## Rh4Bi3PS4 in No. 146
r2SCAN results
photon energy at which the absorption coefficient reaches 10 μm⁻¹: 1.103 eV
589 nm reflectivity: 50.40 %
589 nm refractive index: 4.068
extinction coefficient κ (λ = 589 nm): 2.669
193 nm refractive index: 1.346
extinction coefficient κ (λ = 193 nm): 1.720

## ordered Cd0.2Hg0.8Te(100) slab in No. 44, slab thickness = 6.9 Å
r2SCAN results
remark: doubtful: the cells may differ in a second way, such as a distortion that only some of them made, so their differences needn't come from the stated change
calculated direct gap Eg,dir: 1.152 eV
lab value: bulk Cd0.2Hg0.8Te (alloy, F-43m): band gap = 0.16 eV (298 K, optical absorption)

## Rb2CuVS4(010) slab in No. 70, slab thickness = 6.6 Å
HSE06 results
calculated band gap Eg: 2.3 eV

## orthorhombic Pd2Sn(010) slab, slab thickness = 4.3 Å
BLYP results
D(E) averaged from about 0.2 eV below to about 0.2 eV above EF: 0.733 states/eV per atom

## Ta2Pt9In in No. 123
r²SCAN+SOC results
D(E) averaged from about 0.4 eV below to about 0.4 eV above EF: 0.567 states/eV per atom

## La6As2SbBi3 in C2/m
PBEsol results
calculated band gap Eg: 0.0 eV

## Pd4Ni, thin film exposing the (001) face, ~9 Å thick ({100} of the parent cubic lattice), outermost Pd replaced by Li
LDA results
D(E) averaged from about 0.2 eV below to about 0.2 eV above EF: 1.051 states/eV per atom
spin polarization P close to the Fermi level: -48.87 %
largest local magnetic moment (spin contribution): 0.475 μ_B

## CaAu2GeS2Se2 in No. 5
HSE06 results
calculated band gap Eg: 2.3 eV